Calculations on Ga_Ni in the outermost plane of δ-Ni2Si(100) (Ni termination) (lattice constants ordered b < a < c) with rev-vdW-DF2 yield a perpendicular height of gallium measured from the outermost atoms of the clean surface of 0.47 Å, a Ga offset from the lattice site of 0.48 Å, a distance between Ga and the closest Si atom of 2.58 Å, a distance between Ga and the closest Ni atom of 2.63 Å, a q_Bader(Ga) of 0.25 e and a maximum displacement of the host atoms of 0.30 Å.
Calculations on Si-terminated Mo3Si(110) with one Si atom in the surface plane replaced by Ga with rev-vdW-DF2 yield a perpendicular height of gallium measured from the outermost atoms of the clean surface of 0.16 Å, a Ga offset from the lattice site of 0.17 Å, a distance between Ga and the closest Mo atom of 2.67 Å, a q_Bader(Ga) of -0.22 e and a maximum displacement of the host atoms of 0.04 Å.
Calculations on Ga_Ta in TaSi2(10-12) (Si-terminated, site depth 1.2 Å) (gallium relaxes away from the ideal site) with rev-vdW-DF2 yield a perpendicular height of gallium measured from the outermost atoms of the clean surface of -0.44 Å, a Ga offset from the lattice site of 0.88 Å, a distance between Ga and the closest Si atom of 2.71 Å, a distance between Ga and the closest Ta atom of 3.07 Å, a q_Bader(Ga) of 0.23 e and a maximum displacement of the host atoms of 0.81 Å.
With rev-vdW-DF2, we obtain for Ga substituting for one W atom at a depth of 1.2 Å in Si-terminated tetragonal WSi2(112) (gallium relaxes away from the ideal site) a perpendicular height of gallium measured from the outermost atoms of the clean surface of 0.77 Å, a Ga offset from the lattice site of 2.02 Å, a distance between Ga and the closest Si atom of 2.55 Å, a q_Bader(Ga) of 0.21 e and a maximum displacement of the host atoms of 1.04 Å.
Calculations on a single gallium atom substituted into the molybdenum lattice 2.1 Å beneath the (110) face with rev-vdW-DF2 yield a perpendicular height of gallium measured from the outermost atoms of the clean surface of -2.14 Å, a Ga offset from the lattice site of 0.02 Å, a distance between Ga and the closest Mo atom of 2.73 Å, a q_Bader(Ga) of -0.12 e and a maximum displacement of the host atoms of 0.09 Å.
With rev-vdW-DF2, we obtain for Ga_Ru in RuAl(100) (Al-terminated, site depth 4.3 Å) a perpendicular height of gallium measured from the outermost atoms of the clean surface of -4.29 Å, a Ga offset from the lattice site of 0.01 Å, a distance between Ga and the closest Al atom of 2.71 Å, a distance between Ga and the closest Ru atom of 2.91 Å, a q_Bader(Ga) of -0.46 e and a maximum displacement of the host atoms of 0.15 Å.